Simulation summary

SiGeO4 (space group Cc), (001) biaxial strain, ε = +1.6% by r2SCAN-L => strain energy 0.871 meV per atom, average in-plane stress (σxx + σyy)/2 (tensile > 0) 1.353 GPa
CsCaP (space group P4/nmm), (001) biaxial strain, ε = +1% by BEEF-vdW => strain energy 0.899 meV per atom, average in-plane stress (σxx + σyy)/2 (tensile > 0) 0.407 GPa
kesterite-type Cu2ZnGeTe4, -1% axial strain in the [100] direction by DFT-r2SCAN => strain energy 0.391 meV per atom, uniaxial stress σ (positive in tension) -0.462 GPa
Ag2CdSiS4 (space group Pmn21), (010) biaxial strain, ε = +0.8% by PET-OMAD-S+D3(BJ) (machine-learned potential) => strain energy 0.496 meV per atom, average in-plane stress (σxx + σyy)/2 (tensile > 0) 0.510 GPa
wurtzite SiGe, (0001) biaxial strain, ε = -2.4% by PET-OMat-S (machine-learned potential) => strain energy 15.17 meV per atom, average in-plane stress (σxx + σyy)/2 (tensile > 0) -4.786 GPa
3R-GaSe, -1% axial strain in the [1-100] direction by SevenNet-l3i5+D3(BJ) (machine-learned potential) => strain energy 0.523 meV per atom, uniaxial stress σ (positive in tension) -0.684 GPa
Bi2O2Se (space group I4/mmm), (110) biaxial strain, ε = -3% by PET-MAD-S 1.6 (machine-learned potential) => strain energy 17.93 meV per atom, average in-plane stress (σxx + σyy)/2 (tensile > 0) -5.510 GPa
Ta2O5 (space group Cmmm), applied [001]–[100] shear of +1.5% by PBEsol+D3(BJ)-ATM => strain energy 0.601 meV per atom, τ 0.939 GPa
Ba2BeN2 (space group I4/mmm), +0.75% axial strain in the [100] direction by mBEEF => strain energy 0.176 meV per atom, uniaxial stress σ (positive in tension) 0.615 GPa
Pb4SeTe3 (space group P4/mmm), (110) biaxial strain, ε = -1.5% by r2SCAN+rVV10 => strain energy 6.814 meV per atom, average in-plane stress (σxx + σyy)/2 (tensile > 0) -2.251 GPa
Ag2InGaSe2Te2 (space group C2), (001) biaxial strain, ε = +1% by DFT-r2SCAN => strain energy 1.350 meV per atom, average in-plane stress (σxx + σyy)/2 (tensile > 0) 0.733 GPa
Al4P3Sb (space group Amm2), +2% strain along [100], no Poisson relaxation by vdW-DF3-opt2 => strain energy 3.683 meV per atom, uniaxial stress σ (positive in tension) 2.578 GPa
Mo3S3Se2Te (space group P3m1), +1.6% axial strain in the [1-100] direction by HSE06+D3(BJ) => strain energy 2.960 meV per atom, uniaxial stress σ (positive in tension) 3.162 GPa
AuGeTe4 (space group C2/m), (010) biaxial strain, ε = +2.4% by MACE-MPA-0 (machine-learned potential) => strain energy 4.330 meV per atom, average in-plane stress (σxx + σyy)/2 (tensile > 0) 0.743 GPa
Ti4TaCo3 (space group P4/mmm), +1.6% uniaxial strain along [110], other dimensions held by PET-OMat-S (machine-learned potential) => strain energy 2.476 meV per atom, uniaxial stress σ (positive in tension) 3.417 GPa
SnGe3Si6 (space group Imm2), (100) biaxial strain, ε = -3% by GFN1-xTB (tight binding) => strain energy 18.67 meV per atom, average in-plane stress (σxx + σyy)/2 (tensile > 0) -4.101 GPa